{"compound": "orthorhombic titanium(II) selenide", "space_group": "Pnma", "method": "mTASK", "density of states within about 0.2 eV of the Fermi level [states/eV per atom]": 0.451}